{"compound": "InSn₄Sb", "space_group": "#156", "method": "DFT (PBEsol)", "formation energy per atom [eV/atom]": 0.0}
{"compound": "Mg₂CdH₆", "space_group": "#136", "method": "HSEsol", "net magnetic moment μ [Bohr magnetons per atom]": 0.0}
{"compound": "TeSe₃", "space_group": "#152", "method": "r2SCAN+rVV10", "bulk modulus [GPa]": 20}
{"compound": "LaMgBePN₄", "space_group": "#144", "method": "r2SCAN meta-GGA", "net magnetic moment μ [Bohr magnetons per atom]": 0.0}